{"compound": "CaBi₂SO₃", "space_group": "Cm", "method": "SevenNet-0 (machine-learned potential)", "remark": "doubtful: the cell and its end members may not have kept one structure", "mixing energy relative to CaBi₂O₄ and CaBi₂S₄ in the C2/m structure [meV per atom]": 48.15}